DFT results

Cu2O(100) model of Cu native oxide with 5.6 bridging OH nm⁻² compared with amorphous SiO2 with 4.1 OH nm⁻², initial uptake of HfCl4 after the inhibitor aniline (100 Pa; a layer with a one-molecule gap in each cell wherever it stays), gas-phase precursor at a pressure of 10 Pa
functional: transition-state theory on HSE06-D3(BJ)//r2SCAN+rVV10 (no better than guessing on published processes)
remark: r2SCAN+rVV10 missed its lab check on sticking probabilities; first steps on ideal surfaces, not a film's selectivity; one patch of a glass that a learned potential made; the slab has a lower form; this approach missed its lab check on selectivity; uptake on oxidised Cu may be too low
log₁₀(r(oxidised Cu)/r(SiO2)), T = 150 °C: 0.0
log₁₀(r(oxidised Cu)/r(SiO2)), T = 250 °C: 0.0
log₁₀(r(oxidised Cu)/r(SiO2)), T = 350 °C: -0.1